amorphous Ta2O5 with 4.7 OH per nm², reaction O-Ti(NMe2)3* + H2O → O-Ti(NMe2)2(OH)* + HNMe2 (co-reactant's ligand exchange; following O-H* + Ti(NMe2)4 → O-Ti(NMe2)3* + HNMe2; the grafted Ti is bonded to two O and one OH of the surface), 1.27 nm² cell | r²SCAN+rVV10 (remark: one patch of a glass that a learned potential made; other bonds change too) | length of the new Ti-O bond in the product: 1.86 Å | length of the new H-O bond in the product: 0.98 Å
amorphous SiO2 with 4.1 OH per nm², reaction O-H* + O-Ti(OEt)3* → (O)2Ti(OEt)2* + EtOH (later ligand exchange; following O-H* + Ti(OEt)4 → O-Ti(OEt)3* + EtOH; the grafted Ti is bonded to one O of the surface), 1.45 nm² cell | r²SCAN+rVV10 (remark: may be largely strain; one patch of a glass that a learned potential made) | length of the new Ti-O bond in the product: 1.87 Å